DFT results

Formula, Space group, System, Theory, Remark, Result
monoclinic HfMoSn2Se8, "C2/m, monoclinic", -, rVV10, not the ground state, lowest ω_opt(Γ) (< 0 if imaginary) -65.72 cm-1
monoclinic V6B3C, "C2/m, monoclinic", -, r2SCAN meta-GGA, -, ΔE_f -0.57 eV/atom
orthorhombic Mo5B2P, "Fmmm, orthorhombic", "selenium-for-phosphorus substitution (SeP), 1 of 4 replaced", DFT-LDA, doubtful: it includes the strain energy of another functional's geometry, energy of substitution 2.29 eV
monoclinic TaV5C6, "C2/m, monoclinic", -, PET-OMAD-S (machine-learned potential), -, average volume per atom 9.1 Å³/atom
tetragonal FrLiPo, "P4/nmm, tetragonal", -, optB86b-vdW, -, hole effective mass (harmonic mean over directions) 0.618 m_0
monoclinic Ba2Mg2Ga, "C2/c, monoclinic", "neutral interstitial gallium (Ga(i)), 40-atom cell, chemical potentials of the pure elements", DFT (PBEsol), doubtful: it relaxed to a cell whose proportions differ from the given one's by over 8%, formation energy E_f 0.12 eV
cubic Fe3As(111), "Pm-3m, cubic", 8.3-Å-thick slab, DFT (PBEsol), -, net magnetization 1.70 μB per atom
Li2RaGeSe4, I-42m, -, PBE0-1/3, -, computed band-gap energy 3.76 eV
monoclinic Y2CoMnO6(010), "P21/c, monoclinic", 11.1-Å-thick slab, r2SCAN meta-GGA, -, net magnetization 0.60 μB per atom
MgCd3Zn2O6, Pm, "Sb substituting for Mg, 1 in 4", DFT (PBEsol), -, energy of substitution 3.12 eV
Fe2Pt2PdNi3, P4mm, "Zn substituting for Ni (next to 4 Fe, 6 Ni and 2 Pd), 1 in 12", r2SCAN+rVV10, -, density of states N(E) averaged over approximately E_F ± 0.4 eV 0.656 states/eV per atom; spin polarization P close to the Fermi level -53.02 %; total spin magnetic moment of the cell 38.81 Bohr magnetons; largest on-site spin moment 3.461 Bohr magnetons
Cu2In2SiS6, Cc, "neutral Si vacancy, 44-atom cell, from the pure elements", PET-MAD-S 1.6+D3(BJ) (machine-learned potential), -, formation energy E_f 3.39 eV